First-principles data

Crystal & Space group & System & Theory & Largest eigenvalue of the on-site force-constant matrix (all other atoms held fixed) [eV/Å²] & on-site force constant along the intermediate principal axis (all other atoms fixed) [eV/Å²] & on-site force constant along the softest direction (all other atoms fixed) [eV/Å²] \\
\hline
diamond cubic Si & Fd-3m & C on Si's site next to interstitial Cl, charge +1, C1 symmetry, atom: the defect's Cl, with 2 Si as neighbours & DFT-r2SCAN & 21.0 & 6.25 & 0.97 \\
4H-SiC & P6$_3$mc & $\mathrm{C_{i}}$–$\mathrm{C_{Si}}$ pair, 4H polytype, charge -1, Cs symmetry, atom: the other of the defect's two C, with 3 C as neighbours & DFT-r2SCAN & 49.3 & 34.1 & 7.89 \\